Computed values

GGA-PBEsol predicts that MoAlSb in I4mm has a lowest q = 0 optical phonon frequency ν_opt (minus sign if imaginary) of 185.3 cm^-1.
GGA-PBEsol predicts that Cd3Mg2Se5 in R3m (+2.4% shear strain between [1-100] and [11-20]) has a lowest q = 0 optical phonon frequency ν_opt (minus sign if imaginary) of 24.98 cm^-1.
PET-OMat-S (machine-learned potential) gives Zr5Co in P4/mmm (+4.5% shear strain between [100] and [001]) a lowest q = 0 optical phonon frequency ν_opt (minus sign if imaginary) of 50.06 cm^-1.
HSE06+D3(BJ) gives Cu2PbCl6 in R3 a lowest q = 0 optical phonon frequency ν_opt (minus sign if imaginary) of 61.38 cm^-1.